DFT results

tetragonal tungsten silicide (I4/mmm, #139), interstitial lithium diffusion by r2SCAN -> QTAIM charge of Li in the ground-state configuration 0.72 e, Li magnetic moment in the lowest-energy configuration 0.0 Bohr magnetons, ΔV$_{rel}$ (ground state) 10.3 Å3, shortest Li-Si distance in the lowest-energy state 2.00 angstrom, shortest Li-W distance in the lowest-energy state 2.53 angstrom
one Li interstitial in carbon-doped oxide (SiCOH) with a methyl-to-Si ratio of 1/3, in charge state +1, mean value across supercells by r2SCAN (remark: the glass is a bond-switching model) -> Bader charge of Li at the migration saddle point 0.93 e, total spin magnetic moment at the top of the migration barrier 0 Bohr magnetons, minimum Li–neighbour separation at the saddle point of the migration path 1.99 angstrom, strain energy of the amorphous host at the migration saddle point 0.61 eV
cubic elemental silicon (Fd$\bar{3}$m, #227), cleavage fracture along a (111) sheet of Li_i defects, 1 Li per 4 primitive in-plane unit cells (planar density 1.95 × 10¹⁴ cm⁻²), electrically neutral cell, cleaved between layers initially 2.36 Å apart, Li on the relaxed fracture surface by r2SCAN -> Bader charge on Li 0.89 e, shortest lithium-silicon distance 2.574 angstrom, Li height above the topmost host atom 1.70 angstrom, Li site moment, m(Li) 0.00 Bohr magnetons
single Li atom on freestanding monolayer h-BN with a tetravacancy (one B and its three nearest neighbours missing), relaxed adsorption geometry by r²SCAN+rVV10 -> Bader charge on the Li atom 0.89 e, Hirshfeld magnetic moment of Li 0.07 Bohr magnetons, total magnetization 1 Bohr magnetons, distance of closest approach between Li and B atoms 2.25 angstrom
hexagonal carborundum (P6$_3$mc, #186), Li_i at a (4,1)-type SF on the (0001) plane, 4H polytype, Zhdanov notation read towards the Si face, charge state +1 by r²SCAN (VASP) -> Bader charge of Li at the lowest-energy site in or adjacent to the fault 0.8 e, closest lithium–carbon contact at the energetically preferred site in or adjoining the fault 1.890 angstrom, net atomic charge of Li from Bader analysis, far from the fault 0.8 e, shortest nearest-neighbour distance d(Li–C) at a site remote from the fault 1.888 angstrom
cubic cobalt disilicide (Fm$\bar{3}$m, #225), interstitial lithium diffusion by r2SCAN -> q$_{Bader}$(Li) at the transition state 0.83 e, μ(Li) at the transition state 0.0 Bohr magnetons, V$_{rel}$ (saddle point) 11.6 Å3, minimum Li-Si distance at the transition state 2.39 angstrom, minimum Li-Co distance at the transition state 2.58 angstrom
Li atom dissolved interstitially in amorphous Ti$_{42}$C$_{17}$N$_{41}$, inserted into the largest voids, then relaxed, average over sites by r2SCAN (remark: a learned potential made the glass) -> Bader charge of Li at its equilibrium site 0.88 e, Bader volume of Li at rest 3.2 Å3, magnetic moment of Li at rest 0.0 Bohr magnetons, d$_{NN}$ of Li at its relaxed site 2.02 angstrom
single Li interstitial in bond-switching amorphous SiO$_2$ of ordinary density, in charge state +1, mean value across supercells by r2SCAN (remark: the glass is a bond-switching model) -> Bader charge of Li at the migration saddle point 0.94 e, total spin magnetic moment at the top of the migration barrier 0 Bohr magnetons, minimum Li–neighbour separation at the saddle point of the migration path 1.98 angstrom, strain energy of the amorphous host at the migration saddle point 0.51 eV